Within harmonic transition-state theory on RPBE//rev-vdW-DF2, the formation of CH3CCH2* and H* from CH3CHCH2* on the Mo/N-terminated β-Mo2N(001) slab is found to have a log10 of the forward rate constant in s⁻¹ (200 °C) of 8.7, a log10 of the forward rate constant in s⁻¹ (300 °C) of 9.5, a log10 of the forward rate constant in s⁻¹ (400 °C) of 10.0, a log10 of the backward rate constant in s⁻¹ (300 °C, per site at unit coverages) of 7.6 and a log10 of the reaction probability per collision from the gas (300 °C) of -6.9.
Within harmonic transition-state theory on optB88-vdW//rev-vdW-DF2, the loss of one O atom from adsorbed POF3 to the Rh(111) surface, leaving PF3* and O* (remark: the same calculation in rev-vdW-DF2 missed its lab check on barriers) is found to have a log10 of the forward rate constant in s⁻¹ (200 °C) of 12.0, a log10 of the forward rate constant in s⁻¹ (300 °C) of 12.2, a log10 of the forward rate constant in s⁻¹ (400 °C) of 12.3, a log10 of the backward rate constant in s⁻¹ (300 °C, per site at unit coverages) of 5.1 and a log10 of the reaction probability per collision from the gas (300 °C) of -0.5.
the reaction C2H2* + O* → CHC* + OH* on the Ru(10-15) surface was studied in harmonic transition-state theory on r²SCAN+rVV10//rev-vdW-DF2 (remark: the same calculation in rev-vdW-DF2 missed its lab check on barriers), where its log10 of the forward rate constant in s⁻¹ (200 °C, per site at unit coverages) equals -3.5, its log10 of the forward rate constant in s⁻¹ (300 °C, per site at unit coverages) equals -0.6, its log10 of the forward rate constant in s⁻¹ (400 °C, per site at unit coverages) equals 1.4 and its log10 of the backward rate constant in s⁻¹ (300 °C, per site at unit coverages) equals -2.0.
Within harmonic transition-state theory on RPBE//rev-vdW-DF2, the splitting of surface-bound NiO into adsorbed nickel and oxygen atoms on Ni(111) (remark: the saddle has no imaginary mode on a rigid slab) is found to have a log10 of the forward rate constant in s⁻¹ (200 °C) of 11.6, a log10 of the forward rate constant in s⁻¹ (300 °C) of 11.7, a log10 of the forward rate constant in s⁻¹ (400 °C) of 11.8 and a log10 of the backward rate constant in s⁻¹ (300 °C, per site at unit coverages) of 10.2.
Within harmonic transition-state theory on RPBE//rev-vdW-DF2, the reaction H2O* + Cl* → HCl* + OH* on Si-terminated Mo5Si3(110) is found to have a log10 of the forward rate constant in s⁻¹ (200 °C, per site at unit coverages) of 4.6, a log10 of the forward rate constant in s⁻¹ (300 °C, per site at unit coverages) of 5.8, a log10 of the forward rate constant in s⁻¹ (400 °C, per site at unit coverages) of 6.7 and a log10 of the backward rate constant in s⁻¹ (300 °C, per site at unit coverages) of 9.8.
Within harmonic transition-state theory on rev-vdW-DF2, the reaction Ru(dmbd)* → Ru* + dmbd* on Al-terminated RuAl(100) (dmbd: 2,3-dimethylbutadiene) (remark: this method missed its lab check on barriers; DFT didn't follow the whole path) is found to have a log10 of the forward rate constant in s⁻¹ (200 °C) of -1.4, a log10 of the forward rate constant in s⁻¹ (300 °C) of 0.9, a log10 of the forward rate constant in s⁻¹ (400 °C) of 2.5 and a log10 of the backward rate constant in s⁻¹ (300 °C, per site at unit coverages) of 7.4.
Al(N(CH3)2)2* + TiBr4* → Al(N(CH3)2)2Br* + TiBr3* on the Al-terminated γ-TiAl(110) surface was studied in harmonic transition-state theory on optB88-vdW//rev-vdW-DF2 (remark: the same calculation in rev-vdW-DF2 missed its lab check on barriers; the program warned about an electronic state; close to its periodic image, so may depend on the cell's size; a lower minimum lies just before the saddle), where its log10 of the forward rate constant in s⁻¹ (200 °C, per site at unit coverages) equals 10.1, its log10 of the forward rate constant in s⁻¹ (300 °C, per site at unit coverages) equals 10.5 and its log10 of the forward rate constant in s⁻¹ (400 °C, per site at unit coverages) equals 10.8.
Sc(C2H4)Br2(a) → ScBr2(a) + C2H4(a), Al3Sc(111), Al/Sc termination was studied in harmonic transition-state theory on r²SCAN+rVV10//rev-vdW-DF2 (remark: the same calculation in rev-vdW-DF2 missed its lab check on barriers), where its log10 of the forward rate constant in s⁻¹ (200 °C) equals 7.9, its log10 of the forward rate constant in s⁻¹ (300 °C) equals 9.1, its log10 of the forward rate constant in s⁻¹ (400 °C) equals 9.9 and its log10 of the backward rate constant in s⁻¹ (300 °C, per site at unit coverages) equals 9.0.